{"formula": "gaseous Y(SiMe3)3", "xc": "PBE0-D3(BJ)", "central-atom-to-ligand Y-Si distance [Å]": 2.883, "central Y atomic charge from intrinsic atomic orbitals [e]": 0.95, "QTAIM atomic charge q(Y) at the central atom [e]": 1.61}